Computed values

Within DFT (r2SCAN), GdAuGa (space group Imm2, #44) is found to have a shear modulus of 50 GPa and a Young's modulus of 128 GPa.